Calculated properties

1. K₆Na₃GaSb₄ (P6₃/mmc): r2SCAN+rVV10 basal-plane hole effective mass 9.0 m_0, effective hole mass along the crystallographic c axis 0.42 m_0
2. K₂ZnGeBr₆ (R3): r2SCAN+rVV10 basal-plane hole effective mass 5.0 m_0, effective hole mass along the crystallographic c axis 1.5 m_0
3. BaHfSeS₂ (P4/mmm): r2SCAN+rVV10 basal-plane hole effective mass 0.61 m_0, effective hole mass along the crystallographic c axis 2.5 m_0
4. RbCoIrS₃ (P2₁/m): r2SCAN hole effective mass at 4° from [101] 2.6 m_0, hole mass along the b-axis 4.9 m_0, hole effective mass at 12° from [101̄] 9.7 m_0
5. hexagonal La(OH)₃: r2SCAN basal-plane hole effective mass 2.2 m_0, effective hole mass along the crystallographic c axis 0.72 m_0
6. Li₄FeCrO₆ (P1): r2SCAN+U hole effective mass at 17° from [11̄1] 3.5 m_0, hole effective mass at 11° from [111] 5.5 m_0, hole effective mass at 7° from [101̄] 30 m_0
7. LiSrRhF₆ (P312): r2SCAN effective hole mass along the crystallographic c axis 26 m_0
8. C₁₀H₁₄N₂O₄ (P1̄): r2SCAN+rVV10 effective hole mass along a direction 6 degrees from the crystallographic b axis 3.2 m_0, hole effective mass along the a axis 4.7 m_0
9. CaBi2HfO6 (R3): r2SCAN basal-plane hole effective mass 7.9 m_0, effective hole mass along the crystallographic c axis 10 m_0
10. RbBa₂IrO₄ (I4/mmm): r2SCAN basal-plane hole effective mass 5.3 m_0, effective hole mass along the crystallographic c axis 6.7 m_0
11. AgScO2 (P63/mmc): r2SCAN basal-plane hole effective mass 1.7 m_0, effective hole mass along the crystallographic c axis 3.5 m_0
12. MgGaBr₃ (Pnma): r2SCAN+rVV10 hole effective mass along the a axis 0.92 m_0, hole mass along the b-axis 1.5 m_0, effective hole mass along the crystallographic c axis 4.7 m_0
13. alpha-ThCl₄: r2SCAN+rVV10 basal-plane hole effective mass 1.8 m_0, effective hole mass along the crystallographic c axis 0.44 m_0
14. Na₂MnGeSe₄ (I4̄): r2SCAN+rVV10 basal-plane hole effective mass 4.8 m_0, effective hole mass along the crystallographic c axis 2.8 m_0
15. RbK2Bi (P-6m2): r2SCAN+rVV10 basal-plane hole effective mass 6.0 m_0, effective hole mass along the crystallographic c axis 2.5 m_0
16. NaSrRuO4 (I4mm): r2SCAN basal-plane hole effective mass 2.4 m_0, effective hole mass along the crystallographic c axis 3.3 m_0
17. Na₄SmDy₃S₈ (R3̄m): r2SCAN basal-plane hole effective mass 0.90 m_0, effective hole mass along the crystallographic c axis 2.0 m_0
18. Rb₂KAu₃Bi₂ (R3̄m): r2SCAN+rVV10 basal-plane hole effective mass 0.71 m_0, effective hole mass along the crystallographic c axis 0.34 m_0
19. C₄H₁₄GaN (Pnma): r2SCAN+rVV10 hole mass along the b-axis 8.1 m_0, effective hole mass along the crystallographic c axis 12 m_0, hole effective mass along the a axis 32 m_0
20. C₂₀H₁₈F₄N₂NiO₆ (P1̄): r2SCAN+rVV10 hole effective mass at 12° from [011] 20 m_0
21. Ba₂YNbO₆ (C2/m): r2SCAN mh at 2° to [001] 2.5 m_0, hole mass along the b-axis 2.5 m_0, hole effective mass mh* at 2° from the (100) normal 3.1 m_0
22. Cs₂LiMo₃F₁₂ (R3̄m): r2SCAN+U basal-plane hole effective mass 5.2 m_0, effective hole mass along the crystallographic c axis 31 m_0
23. Mg₃PuN₄ (P2/c): r2SCAN mh at 13° to the (001) plane normal 2.6 m_0, hole effective mass at 13° from the a axis 5.6 m_0, hole mass along the b-axis 20 m_0
24. CuCmOTe (P4/nmm): r2SCAN basal-plane hole effective mass 0.36 m_0, effective hole mass along the crystallographic c axis 2.7 m_0